Ga$_{4}$AlN$_{5}$ (Imm2), arsenic on the nitrogen site (As$_{\mathrm{N}}$) (next to 4 Ga), 1 in every 25 substituted by DFT-r2SCAN -> lattice parameter along the a axis 3.194 Å, length of lattice vector b 15.98 Å, length of lattice vector c 4.513 Å, ⟨d$_{NN}$⟩ (dopant site, 4-fold coordination) 2.261 Å, relative variation of the volume per atom 3.039 %